Computed values

When the 8-formula-unit CaTiO3 perovskite supercell with 6 Hf substituted for Ti (one quasi-random realization, no residual stress) is calculated with r2SCAN+rVV10 (remark: not checked against measurements), the relative energy ΔE referenced to 0.25 perovskite CaTiO3 and 0.75 perovskite CaHfO3 is 51.7 meV per formula unit.